tetragonal Ca2C (P4/mmm) was studied in r2SCAN with the coupling to phonons, where its r2SCAN Sommerfeld coefficient equals 7.25 mJ/(mol K²).

elpasolite-type K2NaGaF6 was studied in r2SCAN+rVV10, where its lowest Γ-point optical vibrational wavenumber equals 27 cm-1 and its highest phonon frequency at Γ with the non-analytical term correction equals 572 cm-1.

Within r2SCAN meta-GGA, hexagonal ScZnSn (P63/mmc) is found to have a magnetic moment of 0.00 Bohr magnetons per atom.

orthorhombic Y2(CO3)2(SO4) (Fdd2) was studied in G0W0 with spin-orbit coupling, where its calculated band gap Eg equals 8.70 eV.

Within rev-vdW-DF2, orthorhombic ZrSBr (Pmmn) is found to have a calculated band gap Eg of 0.00 eV.

Within DFT (PBEsol), Li2PbSn2 (Cmmm) (compare: mixture) is found to have a GGA-PBEsol atomic volume of 22.18 Å³/atom and a PBEsol formation enthalpy ΔHf at 0 K of -0.241 eV/atom.

orthorhombic Li2V8Au3H7 (Cmme) was studied in DFT (PBEsol), where its V/N equals 9.8 Å³/atom.

rhombohedral RbCrO2 (R-3m) was studied in r2SCAN+U+rVV10 (remark: the magnetic order is undecided), where its magnetic moment equals 0.75 Bohr magnetons per atom.